Simulation summary

According to r2SCAN+rVV10, anti-Ruddlesden-Popper Sr4Sb2O (space group I4/mmm) has a density of 4.79 g/cm³, an energy above competing phases of -78 meV/atom and a cohesive energy of 4.16 eV/atom.

At the r2SCAN level, Sc2Ni6B (space group P4/mmm) shows a formation energy of -0.5 eV per atom.

At the r2SCAN level, hexagonal Sc₂Al (space group P6₃/mmc, No. 194) shows a density of 3.04 g/cm³, an energy above competing phases of -22 meV/atom, a cohesive energy of 4.26 eV/atom and a states at Fermi level of 0.90 per eV per atom.

According to r2SCAN, hexagonal TbCuSn (space group P6₃mc, No. 186) has a bulk modulus of 85 GPa.

At the r2SCAN+U level, triclinic FeVO(PO₄) (space group P1̄, No. 2) shows a formation energy of -2.3 eV per atom.

According to rev-vdW-DF2, Ag2TiBr6 (space group C2/m) has a formation energy of -0.8 eV per atom.

At the r2SCAN level, tetragonal WOCl₃ (space group P4₂/mnm, No. 136) shows a volume of 23 Å³ per atom.

At the r2SCAN level, tetragonal CsNaSiF₆ (space group P4/nmm, No. 129) shows a magnetic moment of 0.0 μB per atom.

At the an optimally tuned hybrid (PBE-based, with a spin-orbit correction) level, rhombohedral YBr₃ (space group R3̄, No. 148) shows a theoretical excess of the least direct gap over the band gap, by the optimally tuned hybrid of 0.29 eV.

According to HSE06, monoclinic NiPS (space group P2₁/c, No. 14) has a theoretical band gap of 1.3 eV.

According to HSE06, cubic In₄SbAs₃ (space group P4̄3m, No. 215) has a theoretical band gap of 0.2 eV.

According to r2SCAN+U, FrFeSn2O6 (space group P-1) has a theoretical least direct gap of 2.74 eV.

At the r2SCAN level, rock-salt YbS shows a density of 7.94 g/cm³, an energy above competing phases of -516 meV/atom, a cohesive energy of 4.95 eV/atom and a states at Fermi level of 0.51 per eV per atom. In experiments on YbS (Fm-3m), the density is 7.38 g/cm³ and the cohesive energy is 199.4 kcal/mol (mass spectrometry).

At the r2SCAN level, ScMn3FeIr5 (space group I41md) shows an energy above competing phases of 94 meV/atom and a cohesive energy of 5.85 eV/atom.

At the r2SCAN+U level, FeSi2O5(OH) (space group C2) shows a volume of 11 Å³ per atom.

At the r2SCAN level, triclinic KFe₃O₆·2H₂O (space group P1, No. 1) shows a volume of 10 Å³ per atom.

At the PBE level, V3Ga2B4 (space group P-3m1) shows a formation energy of -0.6 eV per atom.

At the r2SCAN level, CaRhF6 (space group R-3) shows a density of 3.66 g/cm³, an energy above competing phases of -31 meV/atom and a cohesive energy of 4.27 eV/atom.

According to r2SCAN+U, orthorhombic FeGe₂AsO₈ (space group Immm, No. 71) has a formation energy of -1.7 eV per atom.

At the r2SCAN level, orthorhombic AgMg₂AlS₄ (space group Pmn2₁, No. 31) shows a formation energy of -1.3 eV per atom.

According to PBE, VC (space group P63/mmc) has a density of 5.74 g/cm³, a cohesive energy of 7.06 eV/atom and a states at Fermi level of 0.30 per eV per atom. In experiments on VC (Fm-3m), the density is 5.8 g/cm³ and the cohesive energy is 338 kcal/mol.

According to r2SCAN, tetragonal Ba₂Rh₄As₃P (space group P4mm, No. 99) has a volume of 21 Å³ per atom.

At the r2SCAN level, orthorhombic Li₂NiGeO₄ (space group Imma, No. 74) shows a volume of 9 Å³ per atom.

At the r2SCAN+rVV10 level, monoclinic Mn(NH₃)S (space group P2₁/m, No. 11) shows a lead of parallel spins over the best other order of -221 meV per magnetic atom.

At the HSE06 level, orthorhombic LiLa₂HO₃ (space group Immm, No. 71) shows a theoretical band gap of 3.1 eV.

According to r2SCAN, triclinic Pa₂Mo₂O₁₁ (space group P1̄, No. 2) has a density of 6.23 g/cm³ and a cohesive energy of 6.57 eV/atom.

At the r2SCAN level, cubic FeCr₂N₄ (space group Fd3̄m, No. 227) shows a density of 5.22 g/cm³, an energy above competing phases of 318 meV/atom, a cohesive energy of 4.62 eV/atom and a states at Fermi level of 0.48 per eV per atom.

At the PBE level, LuYAl2O6 (space group Pmn21) shows a density of 6.65 g/cm³, an energy above competing phases of 28 meV/atom and a cohesive energy of 6.67 eV/atom.

According to r2SCAN, trigonal Ti₂C (space group P3̄m1, No. 164) has a magnetic moment of 0.0 μB per atom.

At the r2SCAN+rVV10 level, rhombohedral SrCa₂Mn₆P₆ (space group R3̄, No. 148) shows a theoretical least direct gap of 0.70 eV.

According to PBE, tetragonal Sc₂TeO₆ (space group P4₂/mnm, No. 136) has a magnetic moment of 0.0 μB per atom.

At the r2SCAN+rVV10 level, Rb2HgNiCl6 (space group P-3m1) shows a magnetic moment of 0.0 μB per atom.